Calculated properties

[r2SCAN on HSE06 geometries] monoclinic HfO₂ (P2₁/c), hydrogen–nitrogen complex (Hᵢ–N_O), charge -1, spin 1/2, on the O site with 3 Hf at a mean 2.08 Å, about C1 symmetry, nucleus: Hf with 7 O at 2.06 to 2.24 Å, 3.38 Å from the atom with the most spin (remark: hardly checked against measurements for such a metal; this charge is never the stable one; the orbital term is left out, and may be large; the isotropic part lacks core polarization): isotropic ¹⁷⁷Hf hyperfine coupling a = 11.8 MHz, axial ¹⁷⁷Hf hyperfine coupling b (A∥ = a + 2b) = -0.88 MHz